Simulation summary

Within ωB97M-V//ωB97X-D3(BJ), the gas-phase dissociation TaCl(OEt)⁺ → TaCl + OEt⁺ (rearranged) (remark: not checked against measurements; a ground state's spin is unsure) is found to have an energy change on dissociation at 0 K of 4.43 eV. Within ωB97M-V//ωB97X-D3(BJ), the gas-phase dissociation Hf(NMe2)(OEt)⁺ → Hf(OEt) + NMe2⁺ (remark: not checked against measurements; a ground state's spin is unsure; the ion is taken intact, though it has a lower isomer) is found to have an energy change on dissociation at 0 K of 6.67 eV. the gas-phase dissociation ReCl4⁻ → ReCl3⁻ + Cl was studied in ωB97M-V//ωB97X-D3(BJ) (remark: not checked against measurements; a ground state's spin is unsure), where its energy change on dissociation at 0 K equals 4.35 eV. the gas-phase reaction SeOBr⁻ → SeO⁻ + Br was studied in ωB97M-V//ωB97X-D3(BJ) (remark: not checked against measurements; a ground state's spin is unsure), where its energy change on dissociation at 0 K equals 2.52 eV. Within ωB97M-V//ωB97X-D3(BJ), ZnH(SH)⁻(g) → ZnH(g) + SH⁻(g) (remark: not checked against measurements) is found to have an energy change on dissociation at 0 K of 1.53 eV. the gas-phase dissociation ZrMeF2⁻ → ZrF2 + CH3⁻ was studied in ωB97M-V//ωB97X-D3(BJ) (remark: not checked against measurements; a ground state's spin is unsure), where its energy change on dissociation at 0 K equals 4.00 eV. Within ωB97M-V//ωB97X-D3(BJ), the gas-phase dissociation NbOCl3⁺ → NbCl3⁺ + O (remark: not checked against measurements) is found to have an energy change on dissociation at 0 K of 3.76 eV. Within ωB97M-V//ωB97X-D3(BJ), CH$_2$Cl$_2$⁻(g, loosely bound complex) → CH$_2$Cl(g) + Cl⁻(g) (remark: not checked against measurements) is found to have an energy change on dissociation at 0 K of 0.37 eV. W(OH)$_2$⁻(g) → W(OH)(g) + OH⁻(g) was studied in ωB97M-V//ωB97X-D3(BJ) (remark: not checked against measurements; a ground state's spin is unsure), where its energy change on dissociation at 0 K equals 4.09 eV. Within ωB97M-V//ωB97X-D3(BJ), gas-phase fragmentation of the MoF$_3$Cl$_3$⁻ anion to Cl⁻ and neutral MoF$_3$Cl$_2$ (remark: not checked against measurements) is found to have an energy change on dissociation at 0 K of 2.77 eV. Within ωB97M-V//ωB97X-D3(BJ), the gas-phase dissociation InCl3(PMe3)⁻ → InCl2(PMe3)⁻ + Cl (remark: not checked against measurements) is found to have an energy change on dissociation at 0 K of 2.84 eV. Within ωB97M-V//ωB97X-D3(BJ), the gas-phase dissociation SnMe3(NSi2H6)⁻ → SnMe3⁻ + NSi2H6 (remark: not checked against measurements; the ion is at best metastable) is found to have an energy change on dissociation at 0 K of 2.19 eV. the gas-phase dissociation Sn(hmds)⁺ → Sn + hmds⁺ (rearranged) (hmds: bis(trimethylsilyl)amido) was studied in ωB97M-V//ωB97X-D3(BJ) (remark: not checked against measurements; an atom's spin-orbit lowering may be too small), where its energy change on dissociation at 0 K equals 3.06 eV. Within ωB97M-V//ωB97X-D3(BJ), the gas-phase dissociation Mo(NtBu)2(NMe2)2⁻ → Mo(NtBu)(NMe2)2⁻ + NtBu (remark: not checked against measurements) is found to have an energy change on dissociation at 0 K of 4.58 eV. Within ωB97M-V//ωB97X-D3(BJ), the gas-phase fragmentation of the rearranged Co(O)H$_2$⁺ cation to O⁺ and neutral CoH$_2$ (remark: not checked against measurements; unsure, as CCSD(T) disagrees; the double hybrid and the other functionals disagree) is found to have an energy change on dissociation at 0 K of 12.42 eV. the gas-phase dissociation Ni(CO)3(thf)⁺ → Ni(CO)2(thf) + CO⁺ (thf: tetrahydrofuran) was studied in ωB97M-V//ωB97X-D3(BJ) (remark: not checked against measurements; the double hybrid and the other functionals disagree), where its energy change on dissociation at 0 K equals 8.68 eV. Within ωB97M-V//ωB97X-D3(BJ), the dissociation of gaseous As(NH$_2$)$_2$⁻ into As(NH$_2$)⁻ and NH$_2$ (remark: not checked against measurements) is found to have an energy change on dissociation at 0 K of 2.75 eV. the gas-phase dissociation WCl3⁺ → WCl2⁺ + Cl was studied in ωB97M-V//ωB97X-D3(BJ) (remark: not checked against measurements; a ground state's spin is unsure), where its energy change on dissociation at 0 K equals 4.19 eV. Within ωB97M-V//ωB97X-D3(BJ), the gas-phase dissociation CuCl(NCMe)⁺ → CuCl⁺ + MeCN (NCMe: acetonitrile) (remark: not checked against measurements; unsure, as CCSD(T) disagrees; the double hybrid and the other functionals disagree) is found to have an energy change on dissociation at 0 K of 3.02 eV. the gas-phase dissociation HCOOMe⁺ → O2CH⁺ (rearranged) + CH3 (parent molecule: methyl formate) was studied in ωB97M-V//ωB97X-D3(BJ) (remark: not checked against measurements), where its energy change on dissociation at 0 K equals 0.66 eV. Within ωB97M-V//ωB97X-D3(BJ), Nb(NH$_2$)$_3$⁻(g) → Nb(NH$_2$)$_2$(g) + NH$_2$⁻(g) (remark: not checked against measurements; a ground state's spin is unsure) is found to have an energy change on dissociation at 0 K of 3.38 eV. the gas-phase fragmentation [Ru(CO)$_4$(NH$_3$)]⁺ → [Ru(CO)$_3$(NH$_3$)]⁺ + CO was studied in ωB97M-V//ωB97X-D3(BJ) (remark: not checked against measurements; far from the other functionals), where its energy change on dissociation at 0 K equals 0.93 eV. the gas-phase dissociation NEt2⁺ (rearranged) → CH3CH2NCH2 + CH3⁺ (parent molecule: diethylaminyl radical) was studied in ωB97M-V//ωB97X-D3(BJ) (remark: not checked against measurements), where its energy change on dissociation at 0 K equals 5.68 eV. the gas-phase fragmentation of the rearranged TaClBr$_4$⁺ cation to Cl⁺ and neutral TaBr$_4$ was studied in ωB97M-V//ωB97X-D3(BJ) (remark: not checked against measurements), where its energy change on dissociation at 0 K equals 7.03 eV. the gas-phase dissociation GeCl4(NH3)⁺ (in loosely held pieces) → GeCl3(NH3)⁺ + Cl was studied in ωB97M-V//ωB97X-D3(BJ) (remark: not checked against measurements; DFT may falsely share the charge between the ion's pieces), where its energy change on dissociation at 0 K equals 0.31 eV. the gas-phase dissociation AlCl2(hfac)⁺ → AlCl2 + hfac⁺ (rearranged) (hfac: hexafluoroacetylacetonato) was studied in ωB97M-V//ωB97X-D3(BJ) (remark: not checked against measurements), where its energy change on dissociation at 0 K equals 5.53 eV. Within ωB97M-V//ωB97X-D3(BJ), the gas-phase dissociation SiH3(SMe)⁺ → SiH2(SMe)⁺ + H (remark: not checked against measurements) is found to have an energy change on dissociation at 0 K of 1.76 eV. the gas-phase dissociation RuO2Br⁻ → RuO2⁻ + Br was studied in ωB97M-V//ωB97X-D3(BJ) (remark: not checked against measurements; unsure, as CCSD(T) disagrees), where its energy change on dissociation at 0 K equals 3.71 eV. the gas-phase fragmentation of precursor ion [SnClI$_2$]⁺ to rearranged product ion [SnI$_2$]⁺ by neutral loss of Cl was studied in ωB97M-V//ωB97X-D3(BJ) (remark: not checked against measurements), where its energy change on dissociation at 0 K equals 2.89 eV. the gas-phase dissociation AlMe(NH2)2⁺ → AlMe(NH2)⁺ + NH2 was studied in ωB97M-V//ωB97X-D3(BJ) (remark: not checked against measurements), where its energy change on dissociation at 0 K equals 1.99 eV. gas-phase fragmentation of the LaOBr⁻ anion to Br⁻ and neutral LaO was studied in ωB97M-V//ωB97X-D3(BJ) (remark: not checked against measurements), where its energy change on dissociation at 0 K equals 2.04 eV. Within ωB97M-V//ωB97X-D3(BJ), the gas-phase reaction AlOBr⁻ → AlBr⁻ + O (remark: not checked against measurements) is found to have an energy change on dissociation at 0 K of 5.75 eV.